Simulation summary

bare Cu(111) slab, reaction Ru(EtCp)2 → C14H17Ru* + H* (by C-H scission; Ru(EtCp)2 = bis(ethylcyclopentadienyl)ruthenium) at a full inhibitor layer of HCOOH (bound by HCOOH → CHO2* + ½ H2; 6.7 per nm²), less one molecule per cell,, 1.48 nm² cell by optB88-vdW//r2SCAN+rVV10 (remark: not checked against measurements; an unconfirmed saddle) -> transition-state energy referenced to the reactants at infinite separation 0.88 eV, E_a from the adsorbed state 2.03 eV, ΔE_TS, inhibited minus uninhibited surface, each at its best site 0.70 eV
nickel disilicide, [11-2]-oriented open step edge on the (111) face, fluorite structure, unreconstructed, terrace ending in a whole Si-Ni-Si layer, one layer high, from the vicinal (132) surface with terraces 7.6 Å wide, third lowest-energy edge termination in PBEsol at midway chemical potentials, whose least coordinated atom is Ni with 4 neighbours, with 1 fewer Si atom per period than the crystal and its terraces would have by LDA on rescaled PBEsol geometries (remark: the same calculation in r2SCAN+rVV10 missed its lab check) -> E_step per period (μ halfway between the pure-element limits) 1487 meV, step energy per unit length at chemical potentials midway between the pure-element limits 226.4 meV/Å, formation energy per step period at the chemical potential of elemental nickel 1142 meV, formation energy per step period at the chemical potential of elemental silicon 1832 meV
[Au(C3H4N2)(H2O)]⁺(aq), linear, singlet, ligand bound by 1 ring N, protonated at ring N; ligand, in any protonation state: pyrazole by B3LYP-D4/C-PCM with no outer waters -> highest normal-mode frequency (harmonic) 3778 cm⁻¹
freestanding (100)-oriented film of TiO2 in the α-PbO2 structure (Pbcn, 4 cation layers thick), indexed on a 4.5 × 5.5 × 4.9 Å cell, bare by r2SCAN+rVV10 (remark: not checked against measurements) -> mean surface M–(μ_2-O) bond distance 1.82 Å, ⟨q_Bader⟩ of surface O_2c -1.04 e, mean surface M–(μ_3-O) bond distance 1.96 Å, ⟨q_Bader⟩ of surface O_3c -1.19 e
amorphous In-Ga-Zn oxide (In:Ga:Zn = 1:3:2), In atom (with a share of the trapped electrons; neighbours O at 2.28, 2.31, 2.48 and 2.55 Å; nearest metal Zn at 3.18 Å; 3.47 Å from the defect) at interstitial H (charge -1; as a hydroxyl; nearest metals Zn at 2.2 Å, Ga at 2.5 Å, Ga at 2.7 Å, In at 2.8 Å and Ga at 3.0 Å) by LAK ΔSCF on r2SCAN geometries (remark: not checked against measurements; a learned potential made the glass; it may ionize in a larger cell; metals trap two of the electrons, and in HSE06 such forms are almost never as stable as charge +1; includes a lasting rearrangement of the glass; without the cell's charged background, about 0.2 eV higher per unit of positive charge) -> In 3d BE shift vs. mean In BE of the defect-free film -0.81 eV
Mo(110) (clean surface), C atom (in C10H24MoN3; bonded to N and 3 C; one of 2 alike) of reacted Mo(NtBu)2(NMe2)2 (split into C10H24MoN3 (on Mo) and C2H6N (on Mo)), coverage 0.65 per nm² by r2SCAN ΔSCF on r2SCAN+rVV10 geometries (remark: not checked against measurements; other products may be lower) -> core-level C 1s binding-energy shift (relative to C bonded to N and 3 C in gaseous Mo(NtBu)2(NMe2)2, after adding the adsorbate-free surface's work function) -0.16 eV, initial-state part of the C 1s shift (relative to C bonded to N and 3 C in gaseous Mo(NtBu)2(NMe2)2, after adding the adsorbate-free surface's work function) 1.78 eV, final-state (screening) part of the C 1s shift (relative to C bonded to N and 3 C in gaseous Mo(NtBu)2(NMe2)2, after adding the adsorbate-free surface's work function) -1.94 eV
wurtzite ZnO [P63mc], Li on Zn's site next to Sn on Zn's site, charge +1, atom: O with 1 Sn at 1.97 Å, 2 Zn at 1.98 Å and 1 Li at 2.07 Å, 2.0 Å from the defect by DFT (r2SCAN) -> O Bader charge q (ground state) -1.29 e, Bader charge difference Δq of O (defective minus pristine crystal) -0.02 e
amorphous phase of In-Ga-Zn-O with 4:2:3 cation stoichiometry, O atom (bonded to 1 In, 1 Ga and 2 Zn; 3.48 Å from the defect) at interstitial H (charge -1; as a hydroxyl; nearest metals In at 2.3 Å, Zn at 2.5 Å, In at 2.6 Å, Zn at 2.8 Å and In at 2.9 Å) by DFT (r2SCAN) (remark: not checked against measurements; a learned potential made the glass; metals trap two of the electrons, and in HSE06 such forms are almost never as stable as charge +1; includes a lasting rearrangement of the glass; without the cell's charged background, about 0.2 eV higher per unit of positive charge; with the core hole its sign may differ) -> initial-state O 1s core-level binding energy shift relative to the O average in the defect-free film 0.37 eV, change in the atom's initial-state O 1s binding energy on introducing the defect 0.31 eV
H3O⁺-promoted hydrolysis of the B-F bond of [B(OH)3-F]⁻ in water, 3 further explicit waters, etchant at 1 mol/L, dissociative path by r2SCAN-D4/SMD//B3LYP-D4 (remark: this method missed its lab check) -> Gibbs free energy barrier at 25 °C (largest rise from the reactants or any preceding minimum) 37.5 kJ/mol, log10 k (Eyring, per bond, k in s⁻¹, 25 °C, 1 M etchant) 6.2
rutile germania [#136], interstitial Cr (Cr_{i}) by DFT (r2SCAN) (remark: a lower state may be missing) -> number of unpaired electrons in the +3 charge state 3, number of unpaired electrons in the +2 charge state 2, m_loc(Cr), q = +3, PAW-sphere projection 2.58 μ_B, m_loc(Cr), q = +2, PAW-sphere projection 2.00 μ_B
conversion of adsorbed CH3C(C)CC(CH)CH2 and adsorbed oxygen into adsorbed CH2C(C)CC(CH)CH2 and adsorbed OH on Ru(10-15) by r2SCAN+rVV10//rev-vdW-DF2 (remark: not checked against measurements) -> reaction energy with each species adsorbed separately -0.06 eV
Bi-doped 3C-SiC (F-43m, 4.5×10²⁰ cm⁻³, 0.926% of Si sites substituted), periodic array of neutral dopants, at the undoped r2SCAN lattice, no spin-orbit coupling by LAK on r2SCAN geometries (remark: not checked against measurements) -> E_F relative to the CB edge (undoped host, rigid bands, equal number of added electrons) 0.295 eV, D(E_F) for rigid bands of the pure host at matched electron density 2.4e+21 per eV per cm³